## rhenium-doped 2H-WSe2 (P63/mmc) at a doping concentration of 2.0×10²¹ cm⁻³ (12.5% of W sites), layered bulk, q = 0 dopants in a periodic supercell, cell fixed at the host r2SCAN+rVV10 lattice, dopant site mm2, spin-orbit coupling not included
r2SCAN on r2SCAN+rVV10 geometries results
remark: not checked against measurements; another form is close in energy, and other methods may prefer it; its carriers are neither clearly free nor bound
calculated mean energy of the Re d level in the gap (above the valence band edge): 1.05 eV
calculated bottom of the Re d level in the gap (above the valence band edge): 0.570 eV
calculated top of the Re d level in the gap (above the valence band edge): 1.44 eV
filling of the Re d level in the gap: 39 %
share on Re of the Re d level in the gap: 38 %